First-principles data

Ni₃FeMn₈As₄ [P4̄3m, no. 215] / r2SCAN (remark: doubtful: it includes the strain energy of another functional's geometry) / formation energy: -0.01 eV/atom
Sn₄Ni [P4/nbm, no. 125] / N12 (remark: doubtful: it includes the strain energy of another functional's geometry) / formation energy: -0.26 eV/atom
B1 ThC / rMS-RPBEl (remark: doubtful: it includes the strain energy of another functional's geometry) / formation energy: -0.30 eV/atom; vs lab value: formation enthalpy -29.6 kcal/mol (298.15 K, combustion calorimetry)
TaSe₃ [P2₁/m, no. 11], freestanding sheet, 1-layer slab / rev-vdW-DF2 / formation energy: -0.61 eV/atom
Mg₂SrO₃ [Immm, no. 71] / r²SCAN+D3(BJ)-ATM / formation energy: -2.96 eV/atom
TaNa₂CsS₄ [I4̄2m, no. 121] / r²SCAN+SOC (remark: doubtful: it includes the strain energy of another functional's geometry) / formation energy: -1.42 eV/atom
Au₃KCs₂C₆ [C2/m, no. 12] / GAM / formation energy: 0.16 eV/atom
Pd8Si2P [C2/m] / BLYP (remark: doubtful: it includes the strain energy of another functional's geometry) / formation energy: -0.36 eV/atom
Cs3RbAg2Bi2 [Pm] / PBEsol / formation energy: -0.31 eV/atom
CoTeBr [Pmmn], sheet, 1 layer / LDA (remark: doubtful: it includes the strain energy of another functional's geometry) / formation energy: -0.40 eV/atom
In₂AlCu₃Y₃ [Amm2, no. 38] / PET-OMat-S (machine-learned potential) / formation energy: -0.44 eV/atom
CuPt₁₄Ta [P4/mmm, no. 123] / PBEsol / formation energy: -0.23 eV/atom
PtNbGe [P6̄m2, no. 187] / PBEsol / formation energy: -0.54 eV/atom
Ga₄InAl₃P₆Sb₂ [Pm, no. 6] / r2SCAN / formation energy: -0.45 eV/atom
Mo₅Ta₃ [Im3̄m, no. 229] / SOGGA / formation energy: -0.16 eV/atom
Cs4Pd2Te3Se [Pm] / r2SCAN / formation energy: -0.99 eV/atom